{"formula": "zinc-blende cadmium selenide", "xc": "DFT-r2SCAN", "NLO coefficient d_powder [pm/V]": 29.5, "d_max for E(2ω) ∥ E(ω) [pm/V]": 40.3, "refr. index": 2.556, "Miller's delta [pm/V]": 0.174, "observed": "CdSe (hexagonal, 6mm, P63mc): refractive index = 2.54 (at 1150 nm, uniaxial)"}
{"formula": "Cs₃As₂Cl₉", "sg": "P3̄m1", "xc": "r2SCAN+rVV10", "NLO coefficient d_powder [pm/V]": 0.00, "d_max for E(2ω) ∥ E(ω) [pm/V]": 0.00}
{"formula": "AgCd2GaS4", "sg": "Pmn21", "xc": "DFT-r2SCAN", "NLO coefficient d_powder [pm/V]": 7.05, "d_max for E(2ω) ∥ E(ω) [pm/V]": 13.3, "Miller's delta [pm/V]": 0.067}
{"formula": "MgHfO₃ (magnesium hafnate)", "sg": "R3c", "xc": "DFT-r2SCAN", "NLO coefficient d_powder [pm/V]": 2.51, "d_max for E(2ω) ∥ E(ω) [pm/V]": 5.59, "Miller's delta [pm/V]": 0.110}